DFT results

When a Ga atom (with a share of the trapped electrons; neighbours O at 1.85, 1.88 and 2.02 Å; nearest metal In at 2.88 Å; 1.4 Å from the defect) at an O vacancy (charge 0; the missing O was bonded to 2 In and 1 Ga; nearest metals Ga at 1.4 Å, In at 1.7 Å, In at 2.3 Å, Ga at 3.3 Å and Zn at 3.8 Å) in amorphous InGaZnO4 of low density (4.75 g/cm³) is calculated with HSE06 on r2SCAN geometries (remark: such values missed their lab check; a learned potential made the glass), the quadrupole coupling C_Q of ⁷¹Ga is 26.2 MHz and the field-gradient asymmetry η is 0.35.